According to rev-vdW-DF2, CH2OH adsorbed on Cl-precovered Ru(0001) with 5.9 Cl atoms per nm² (in-plane cell area 1.02 nm²) (remark: this method missed its lab check on clean surfaces) has a formation energy (against CH4(g), H2O(g) and H2(g)) of 0.93 eV and a change in adsorption energy from the clean surface (positive if weaker) of 0.15 eV.